Calculated properties

| formula | system | theory | remark | result |
|---|---|---|---|---|
| methylated amorphous SiO2 (a model of SiOCH), with 2.8 Si-CH3 and 1.4 OH per nm² | reaction O-[C4H12NSi]* + MoCl5 → O-MoCl4* + [C4H12NSi]Cl at a full inhibitor layer of bis(dimethylamino)dimethylsilane (bound by SiMe2(NMe2)2 + H* → SiC4H12N* + C2H7N; 0.7 per nm²), 1.45 nm² cell | r²SCAN+rVV10 | one patch of a glass that a learned potential made; the slab may have a lower form | reacting Si-Cl distance at the transition state 2.53 Å; reacting Mo-O distance at the transition state 2.21 Å; reacting Si-O distance at the transition state 2.44 Å; reacting Mo-Cl distance at the transition state 2.36 Å |
| Si(100)-(2×1), with one Cl on each dimer atom | etch step Cl2(g) → Cl (on a further Si) + Cl (on a further Si), with the surface's Si-Si parted (the first reaction of Cl2 near the C-Si back bond of (*Si)2CCl2; once the site has reacted with 1 Cl2; C in place of the reacting Si atom), 1.18 nm² cell | r²SCAN+rVV10 | includes the strain of a crowded layer; its k-points omit Γ, so the gap may be too wide | calculated gap of the thin slab with its surface states (before the step) 1.51 eV; calculated gap of the thin slab with its surface states (at the transition state) 1.20 eV; calculated gap of the thin slab with its surface states (with the products adsorbed) 1.64 eV |
| thermal ALD of RuAl on Al-terminated RuAl(100) from Ru3(CO)12, then AlH(CH3)2 | doses: 10 Pa for 2 s then 100 Pa for 10 s, with 5 s purges | a mean-field microkinetic model on optB88-vdW//rev-vdW-DF2 (worse than guessing on published processes) | this model missed its lab check; growth from the precursor alone may be false; the model has no sink for the precursor's carbon, so any that stays limits growth; some by-products' volatility is assumed; no growth of RuAl, with solid C favoured; that may be false, as this functional puts deposition too far uphill; not yet steady | net Al growth per cycle (200 °C) 0.0089 atoms/nm²; net Ru growth per cycle (200 °C) 0.00 atoms/nm² |
| unsupported 8-cation-layer HfO2 (-101) slab cleaved from the monoclinic P21/c phase | surface loading of 1 NH3 for every 35 Å² of each face | r²SCAN+rVV10 | not checked against measurements; sensitive to the arrangement of H | change from the bulk in the spacing between cation layers 7 and 8 (counted from the face with the higher vacuum level) -5.9 % |